DFT results

compound  system  theory  remark  result
the reaction RhCp(CO)2* + H* → Rh(CO)2* + CpH* on Si-terminated MnP-type RhSi(011) (axes b < a < c)  -  r²SCAN+rVV10//rev-vdW-DF2  this method puts whole depositions too far uphill  surface reaction energy ΔE, each adsorbate in its own cell -1.47 eV
reaction Ti(CH3CH(CH3)O)2(NH)* → Ti(CH3CH(CH3)O)2* + NH* on N/Ti-terminated TiN(100)  -  r²SCAN+rVV10//rev-vdW-DF2  this method puts whole depositions too far uphill  surface reaction energy ΔE, each adsorbate in its own cell 1.76 eV
reaction Ru(dmpd)2* + H* → Ru(dmpd)* + Hdmpd* on Ru(0001)  Hdmpd: 2,4-dimethyl-1,3-pentadiene, dmpd: 2,4-dimethylpentadienyl  r²SCAN+rVV10//rev-vdW-DF2  this method puts whole depositions too far uphill  surface reaction energy ΔE, each adsorbate in its own cell -3.11 eV
the reaction CF* → C* + F* on Rh(111)  -  rev-vdW-DF2  not checked against measurements  surface reaction energy ΔE, each adsorbate in its own cell 0.44 eV
elementary step NiCl* + H* → Ni* + HCl* on NiSi2(111) with Si termination  -  r²SCAN+rVV10//rev-vdW-DF2  this method puts whole depositions too far uphill  surface reaction energy ΔE, each adsorbate in its own cell 1.35 eV
Si(110) surface with all other surface sites capped by H  reaction Br* + H* → HBr(g) (recombinative desorption) at two top atoms that surface each other across a trough (Si-Br and Si-H), 1.25 nm² surface cell  RPBE//r²SCAN+rVV10  not checked against measurements  ΔE_rxn (separated products) 2.62 eV; ΔEr to the adsorbed product state, prior to desorption 2.62 eV; E_des (product) 0.00 eV
the reaction AlH2Br* → AlHBr* + H* on W(110)  -  rev-vdW-DF2  this method puts whole depositions too far uphill  surface reaction energy ΔE, each adsorbate in its own cell -0.19 eV
*AlCl3 → *AlCl2 + *Cl on Al3Ta(110) (Al-terminated)  -  r²SCAN+rVV10//rev-vdW-DF2  this method puts whole depositions too far uphill  surface reaction energy ΔE, each adsorbate in its own cell 0.56 eV
amorphous HfO2 film surface with an areal OH density of 6.7/nm²  reaction HfCp2Cl2 → Hf(C5H5)2Cl* + Cl* (HfCp2Cl2 = dichlorobis(cyclopentadienyl)hafnium), 1.19 nm² supercell  HSE06-D3(BJ)//r²SCAN+rVV10  not checked against measurements; one patch of a glass that a learned potential made  ΔEr for forming the adsorbed products from the non-interacting reactants -1.69 eV
TiF3_ads → TiF2_ads + F_ads on aluminum-terminated Al3Ti(110)  -  rev-vdW-DF2  this method puts whole depositions too far uphill  surface reaction energy ΔE, each adsorbate in its own cell 0.44 eV
the reaction CH3CCC(CH3)O* → CH3CCCCH3* + O* on Mo(110)  -  r²SCAN+rVV10//rev-vdW-DF2  not checked against measurements  surface reaction energy ΔE, each adsorbate in its own cell -1.50 eV
a-Si3N4 slab terminated by NH2 (4.3 nm⁻²) and NH (4.3 nm⁻²)  reaction [C4H8O]* + Mo(PhEt)2 → [C4H8O]Mo(PhEt)* + PhEt (Mo(PhEt)2 = bis(ethylbenzene)molybdenum) at a full inhibitor layer of butanal (bound by butanal → C4H8O*; 0.9 per nm²), 1.16 nm² supercell  ωB97M-V//r²SCAN+rVV10  not checked against measurements; its edge-sharing tetrahedra may be unusually reactive; one patch of a glass that a learned potential made; the slab has a lower form  ΔEr for forming the adsorbed products from the non-interacting reactants -0.04 eV; ΔE_rxn (separated reactants → separated products) 0.96 eV